DFT results

orthorhombic Hf3NbGaGe7 (space group Imm2), (0 0 1) slab by r²SCAN (remark: on the first side of (001), next to Ge and Nb) → r2SCAN dissociative adsorption energy of H2 (adjacent fragments) 0.57 eV
CuAlCOCl4 (space group P-1) by derived from HSE06, and from the study of self-trapping (r²SCAN+rVV10, with the carrier's self-interaction removed) → computed energy gap minus the level depth of the self-trapped hole polaron 3.40 eV
rhombohedral Mo2AuN (space group R-3m) by r²SCAN → shear modulus 64 GPa, modulus of elasticity in tension 176 GPa
HgSc2SnS6 (space group I41/amd), (001) surface by r²SCAN+rVV10 → surface energy 0.60 J/m2
tetragonal GaPO4 (space group I-4) by HSE → formation energy from the elements -2.25 eV atom⁻¹; vs experiment: GaPO4 (trigonal, P3121): formation enthalpy -2.441 eV/atom
monoclinic HoAgTi2O6 (space group Pm) by r²SCAN → density 6.92 g/cm³, energy above the convex hull of competing phases 40 meV per atom
orthorhombic Na5WSbSe8 (space group Fdd2), (1 3 1) slab by r²SCAN+rVV10 (remark: perhaps lowered by a distortion) → surface energy 0.31 J/m2
monoclinic Sc5Rh2 (space group C2/c), (3 1 1) slab by r²SCAN → surface energy 1.38 J/m2
Cs2Sc2Ti3O10 (space group C2/c) by r²SCAN+U+rVV10 → atomic volume 13.4 Å³/atom
CaGdAlO4 (space group I4mm) by r²SCAN → largest site-resolved magnetic moment 6.85 μB, saturation magnetisation μ_0M_s 0.00 T, energy gain of the FM state over the most stable alternative spin configuration -1 meV per magnetic atom
LiMgSb (space group P42/mmc) by r²SCAN+rVV10 → formation energy from the elements -0.67 eV atom⁻¹
orthorhombic Cu3P4S3I3 (space group Pnma) by HSE → computed Eg 2.50 eV
Pr3AsO6 (space group Cmc21) by r²SCAN → formation energy from the elements -3.04 eV atom⁻¹
rhombohedral Cu3AuAl4O8 (space group R-3m) by r²SCAN → shear modulus 90 GPa, modulus of elasticity in tension 232 GPa
triclinic TiGeF6 (space group P-1), (0 1 0) slab by r²SCAN → surface energy 0.08 J/m2
orthorhombic MnCo3Si6 (space group Immm), neutral Va(Mn) center by r²SCAN → change in net magnetic moment per vacancy 0.00 μB
triclinic Li6Nb5WOF35 (space group P1) by r²SCAN+rVV10 → net spin moment 0.00 μB/atom
Ta4Ir5Ga (space group C2/m) by DFT-LDA → formation energy from the elements -0.55 eV atom⁻¹
Ti3Ga2N2 (space group P-3m1), (0001) surface by r²SCAN → surface energy 1.32 J/m2
two-layer pseudowollastonite (CaSiO3) by r²SCAN → density 2.92 g/cm³, energy above the convex hull of competing phases 17 meV per atom, crystal binding energy relative to isolated atoms 6.31 eV atom⁻¹; vs experiment: density 2.9 g/cm³ (pseudowollastonite)
rhombohedral NaSc(CO3)2 (space group R-3) by r²SCAN → density 2.83 g/cm³, energy above the convex hull of competing phases -97 meV per atom, crystal binding energy relative to isolated atoms 5.98 eV atom⁻¹
tetragonal PbHf2GeO8 (space group I-42m) by r²SCAN → formation energy from the elements -2.55 eV atom⁻¹
tetragonal CaZr(PO4)2 (space group I-4m2) by HSE → computed minimum direct energy gap 5.96 eV
orthorhombic ScPt5Ga2 (space group Pbam) by r²SCAN → computed Eg 0.00 eV